DFT results

With r2SCAN on r2SCAN+rVV10 geometries, we obtain for a surface Rh atom (bonded to 9 Rh, and to C and Ni of the adsorbate; 0.1 Å above the adsorbate-free surface's top heavy atom) beside the adsorbed product of the step Ni(CO)4 → Ni(CO)3* + CO* on bare Rh(111) (coverage 1.01 per nm²) (remark: the product may have lower forms) an initial-state Bader charge of Rh (no core hole) of 0.00 e and a Bader charge on core-ionised Rh, counting the hole's positive charge of -0.12 e.